Computed values

## free-standing TiO2 in the rutile structure (P42/mnm, (100) slab, thickness = 5 cation layers), nothing adsorbed on either face
r²SCAN on r²SCAN+rVV10 geometries results
remark: not checked against measurements; these methods wrongly put other TiO2 phases below rutile
energy relative to the bulk rutile (P42/mnm) phase: 322.0 meV per cation